ordered K2SbBr1.5Cl4.5 [P1]; HSEsol; theoretical band gap 0.97 eV
Li11Rb2Se6 [R3m]; r2SCAN; net magnetic moment 0.00 μB/atom
Th2N2Te [P-3m1]; PBE; density 9.34 g/cm³; energy above competing phases 75 meV/atom; cohesive energy 6.84 eV/atom; vs measured: Th2N2Te ((Na0.25Bi0.75)2O2Cl type, I4/mmm): density 9.44 g/cm³ (X-ray density)
Pd2HgSb2 [P21/m]; r2SCAN+rVV10; bulk modulus 80 GPa
Os2Hf [Fd-3m]; PBE; formation energy -0.32 eV/atom
beta-strontium cyanamide [R-3m]; HSE06; theoretical least direct gap 5.33 eV; density 3.07 g/cm³; energy above competing phases -407 meV/atom
HfScBiBaO6 [F-43m]; HSE06; theoretical band gap 2.12 eV
NaKSe [Pnma]; r2SCAN+rVV10; formation energy -1.32 eV/atom
VCuBaSe4 [I-4]; r2SCAN+rVV10; volume 24.9 Å³/atom
LuSbTe [P4/nmm], no spin; r2SCAN; bulk modulus 67 GPa
Pd5SmAs [P4/mmm]; PBE (remark: 4f moments left out); net magnetic moment 0.00 μB/atom
CrLa2O6 [C2/c]; PBE; density 5.41 g/cm³; energy above competing phases -59 meV/atom; cohesive energy 6.31 eV/atom
Nb2Ba6O11 [P1]; PBE; theoretical least direct gap 3.34 eV
NbHf2LaO8 [P2], NM calculation; r2SCAN; formation energy -3.54 eV/atom
Zr3Ba2Ra3O11 [P4/mmm]; PBEsol; theoretical band gap 2.98 eV
FeRe3V3Si [R3m]; r2SCAN; volume 13.1 Å³/atom